Calculated properties

According to r2SCAN, Al2S3 (aluminum sulfide) (R-3) has a lowest optical phonon at the zone centre (negative if imaginary) of 171.2 cm⁻¹.

At the MACE-MPA-0 (machine-learned potential) level, intermetallic AgCuAl3 (R3m) shows a lowest optical phonon at the zone centre (negative if imaginary) of 67.28 cm⁻¹.

According to PBE, HfNbC2 (hafnium niobium carbide) (P4/mmm) (-0.8% biaxial strain in the (100) plane) has a lowest optical phonon at the zone centre (negative if imaginary) of 188.2 cm⁻¹.

At the LDA level, PbGe3 (lead germanide) (P3m1) (on the lattice of SnGe3) (remark: doubtful: differences from other cells or methods may come from unequal k-meshes, smearings or other settings) shows a lowest optical phonon at the zone centre (negative if imaginary) of 19.70 cm⁻¹.

At the SevenNet-l3i5 (machine-learned potential) level, WCoNi2Si8 (tungsten cobalt nickel silicide) (P2/m) shows a lowest optical phonon at the zone centre (negative if imaginary) of -45.67 cm⁻¹.

At the revPBE level, a 2D form of WSe2 (tungsten selenide) shows a lowest optical phonon at the zone centre (negative if imaginary) of 166.9 cm⁻¹.

At the PET-OMAD-S (machine-learned potential) level, CsRbZrCl6 (cesium rubidium zirconium chloride) (F-43m) shows a lowest optical phonon at the zone centre (negative if imaginary) of 28.38 cm⁻¹.

At the PBE level, Be2YN2Cl (P-6m2) shows a lowest optical phonon at the zone centre (negative if imaginary) of -34.20 cm⁻¹, a mean electronic relative permittivity of 6.235 and a long-wavelength refractive index (mean over directions) of 2.497.

At the r2SCAN level, wurtzite InP (+1.5% uniaxial strain along [0001]) shows a lowest optical phonon at the zone centre (negative if imaginary) of 55.33 cm⁻¹.

According to PW91, cubic Laves phase ScAl2 has a lowest optical phonon at the zone centre (negative if imaginary) of 158.8 cm⁻¹.

According to PBE+D3(BJ), Sb2Se2Te (R-3m) (-1.5% uniaxial strain along [1-100]) has a lowest optical phonon at the zone centre (negative if imaginary) of 58.17 cm⁻¹.

At the PET-MAD-S 1.6 (machine-learned potential) level, intermetallic WRh (P4/mmm) shows a lowest optical phonon at the zone centre (negative if imaginary) of 148.2 cm⁻¹.

At the PET-OMAD-S (machine-learned potential) level, NaNbS2 (sodium niobium sulfide) (P6_3/mmc) (-3% biaxial strain in the (10-10) plane) shows a lowest optical phonon at the zone centre (negative if imaginary) of 58.58 cm⁻¹.

At the Stillinger-Weber (force field) level, Cd3ZnSe2Te2 (P3m1) (-1.5% uniaxial strain along [0001]) shows a lowest optical phonon at the zone centre (negative if imaginary) of 39.03 cm⁻¹.

According to Stillinger-Weber (force field), ordered Hg0.5Zn0.5S0.875Se0.125 (P3m1) has a lowest optical phonon at the zone centre (negative if imaginary) of 23.11 cm⁻¹.

At the PBEsol level, ordered Ta0.5Nb0.5VO5 (Pm) (+2.4% biaxial strain in the (100) plane) shows a lowest optical phonon at the zone centre (negative if imaginary) of 30.48 cm⁻¹, a mean electronic relative permittivity of 5.840 and a long-wavelength refractive index (mean over directions) of 2.417.